First-principles data

compound; space group; method; result
orthorhombic perovskite MnNaF₃; -; r²SCAN+U; "mean net atomic charge of Na from Bader analysis 0.91 e; mean net atomic charge of Mn from Bader analysis 1.64 e; mean net atomic charge of F from Bader analysis -0.85 e"
CH₅N₅O₆PbS; P1̄, No. 2; r²SCAN+rVV10; "mean net atomic charge of Pb from Bader analysis 1.38 e; mean net atomic charge of C from Bader analysis 1.01 e; mean net atomic charge of N from Bader analysis -0.24 e; mean net atomic charge of H from Bader analysis 0.48 e; mean net atomic charge of S from Bader analysis -0.12 e; mean net atomic charge of O from Bader analysis -0.58 e"